| compound | space group | theory | first-shell Sb bond distance (max.) [Å] |
|---|---|---|---|
| GaAlPSb | Pmm2 | DFT (PBEsol) | 2.611 |